Calculated properties

r²SCAN run on Al6 Fe1 Ge2 [P6̄2m, No. 189] finished: formation energy = 0.0 eV/atom
GGA-PBEsol run on Cl6 Cs1 In1 Pb1 [P312, No. 149] finished: formation energy = -1.4 eV/atom
r2SCAN-L run on Mo2 Si6 Ti1 [C222, No. 21] (remark: doubtful: it includes the strain energy of another functional's geometry) finished: formation energy = -0.4 eV/atom
optB86b-vdW run on Pb2 Se1 Sn2 Te3 [C2/m, No. 12] (remark: doubtful: it includes the strain energy of another functional's geometry) finished: formation energy = -0.4 eV/atom
vdW-DF-C09 run on Hf5MoSi4 [P4/m] (remark: doubtful: it includes the strain energy of another functional's geometry) finished: formation energy = -0.8 eV/atom
r²SCAN run on C4 Ge2 Si1 Sn1 [I2₁2₁2₁, No. 24] finished: formation energy = 0.3 eV/atom
HSE run on Co1 Si1 Zr1 [P4/nmm, No. 129] (remark: doubtful: it includes the strain energy of another functional's geometry) finished: formation energy = -0.7 eV/atom
optB86b-vdW run on Ru4Pd4SbAs3 [P-43m] finished: formation energy = -0.1 eV/atom
GGA-PBEsol run on Cs2 H6 Si1 [P3̄m1, No. 164] finished: formation energy = -0.2 eV/atom
r²SCAN run on Ag1 Co1 Cu2 In1 [Cmcm, No. 63] finished: formation energy = 0.1 eV/atom
HSE run on Cu2V2O7 [Fdd2] (remark: not the ground state) finished: formation energy = -1.8 eV/atom
MACE-MPA-0 (machine-learned potential) run on Al1 Ga6 In5 Zn4 [C2/m, No. 12] finished: formation energy = 0.1 eV/atom
r2SCAN+D4 run on Ga6 P1 Sb5 [C2, No. 5] (remark: doubtful: it includes the strain energy of another functional's geometry) finished: formation energy = -0.2 eV/atom
r2SCAN+D3(BJ) run on SrAgZnSi2 [I-4m2] finished: formation energy = -0.4 eV/atom
PET-MAD-S 1.6 (machine-learned potential) run on Br6 Rb2 W1 [Fm3̄m, No. 225] finished: formation energy = -1.3 eV/atom [experiment: formation enthalpy -1106 kJ/mol (single crystal, 298 K)]
HSE run on Hf3Zn3N [Fd-3m] finished: formation energy = -0.7 eV/atom
GGA-PBEsol run on Ge3 Mg2 O6 Sn1 [Cm, No. 8] finished: formation energy = -1.6 eV/atom
r²SCAN run on Hf3 N4 Zr1 [C2/c, No. 15] finished: formation energy = -2.0 eV/atom
r²SCAN run on As1 Sc3 Te3 [P2₁/m, No. 11] finished: formation energy = -1.5 eV/atom
GGA-PBEsol run on FePt2Zn [P4/mmm] finished: formation energy = -0.4 eV/atom
r2SCAN+rVV10 run on HfTiNb2Co2Si4 [Cm] finished: formation energy = -0.8 eV/atom
HSE run on Al3 As4 Ga1 In2 Sb2 [P1, No. 1] finished: formation energy = -0.4 eV/atom
vdW-DF-C09 run on Fe4 Pd2 Pt3 [C2/m, No. 12] (remark: doubtful: it includes the strain energy of another functional's geometry) finished: formation energy = -0.1 eV/atom
HSE run on PdNiSn [P21/m] (remark: doubtful: it includes the strain energy of another functional's geometry) finished: formation energy = -0.4 eV/atom